lead zirconate (PbZrO3) (Imma), Sc-on-Zr substitution (Sc_Zr), 1 of 6 replaced by HSE06 -> calculated widest DOS gap near the Fermi level EF 3.013 eV, calculated energy separation between the highest filled and lowest empty states 0.000 eV
platinum monoboride (PtB) (I4/mmm) by HSE06 (remark: doubtful: it includes the strain energy of another functional's geometry) -> formation energy per atom -0.26 eV/atom
(110) Si2CGe surface (Fmm2), 6.5 Å thin film by r²SCAN -> average nearest-neighbor distance 1.888 Å, slab thickness d between the centres of the outermost atoms 5.381 Å, minimum interatomic distance 1.773 Å
copper indium telluride (CuInTe2) (R3m) by HSE06 -> calculated VBM–CBM gap 0.00 eV; vs expt.: CuInTe2 (I-42d): band gap = 0.96 eV
ordered AgIn0.5Ga0.5SeTe (C2), Bi-on-Se substitution (Bi_Se), 1 of 8 replaced by PET-OMat-S (machine-learned potential) -> substitutional energy 1.51 eV
Co4Ni (Immm) by PBEsol+DMFT -> largest local d moment surviving at long times in the paramagnet 0.811 μ_B, maximum instantaneous local moment of a d shell 1.620 μ_B, quasiparticle mass enhancement 2.201
(010) HgZn2Te3 surface (Imm2), 19.7 Å thin film by HSE06 -> valence band maximum below the vacuum level 5.43 eV
Pt3Se4Te2 (Cm) by rVV10 -> density of states N(E) averaged over approximately EF ± 0.2 eV 0.343 states/eV per atom
(111) L12 Mn3Sb surface, 4.3 Å thin film by r²SCAN -> net magnetization 2.87 μB/atom
(001) BaIrP surface (Cmce), 15.4 Å thin film by HSE06 -> work function φ 3.93 eV
Al7P3As4 (R3m), Ge substituting for Al (site 2 of 7), 1 in 21 by optB88-vdW (remark: doubtful: it includes the strain energy of another functional's geometry) -> substitutional energy 2.20 eV
MgLaPd2Ge2, (10-10) film, about 8 Å thick (on the ordered crystal's own axes) by rev-vdW-DF2 -> density of states N(E) averaged over approximately EF ± 0.2 eV 0.575 states/eV per atom
HfWSi (Pnma), Cr-on-W substitution (Cr_W), 1 of 8 replaced by PBEsol -> density of states N(E) averaged over approximately EF ± 0.4 eV 0.442 states/eV per atom
CsRb2Ag3AsP (R3m) by PBEsol (remark: doubtful) -> low-frequency dielectric constant 12.3
Ti3MnPd4 (P4/mmm), neutral Ti vacancy (8-fold site), 32-atom cell by PBEsol -> mean outward NN displacement Δr around the defect -0.106 Å, maximum atomic displacement in the host lattice 0.132 Å
Cs5F4Cl (C2/m), (110) surface, 8.1 Å film by LDA -> electron affinity χ 1.22 eV
Ba2Ag3In4Ga (C222) by r²SCAN -> a-axis lattice constant 6.765 Å, lattice parameter b 6.775 Å, unit-cell parameter c 11.68 Å
(10-11) NiAl6 surface (R-3), 13.8 Å thin film by PET-OMat-S (machine-learned potential) -> surface energy γ 0.91 J/m2
(001) Au6Ag2Zn3 surface (C2/m), 10.3 Å thin film by HSE06 (remark: doubtful: it includes the strain energy of another functional's geometry) -> surface energy γ 1.19 J/m2
Mg6InGa5 (C2/m), neutral Ga vacancy (V_Ga) (site 3 of 3), 24-atom supercell by r²SCAN -> density of states N(E) averaged over approximately EF ± 0.4 eV 0.354 states/eV per atom
MnNi2Ga3 (P4/mmm), (110) surface, 7.7 Å film by PBEsol+DMFT -> largest local d moment surviving at long times in the paramagnet 3.499 μ_B, maximum instantaneous local moment of a d shell 3.650 μ_B
ordered Ba0.5Sr0.5CuSF (P4mm) by PBEsol+D3(BJ) -> calculated widest DOS gap near the Fermi level EF 1.522 eV, calculated energy separation between the highest filled and lowest empty states 1.522 eV
(010) Ag6ZnGa5 surface (C2/m), 13.1 Å thin film by HSE06 (remark: doubtful: it includes the strain energy of another functional's geometry) -> surface energy γ 0.70 J/m2
LaTiGe (P4/nmm) by PBEsol+DMFT -> largest local d moment surviving at long times in the paramagnet 0.345 μ_B, maximum instantaneous local moment of a d shell 1.654 μ_B, quasiparticle mass enhancement 1.206